DFT results

When Ba2CuOsO6 in I4/mmm is calculated with r²SCAN+U, the atomic volume is 13 Å3/atom.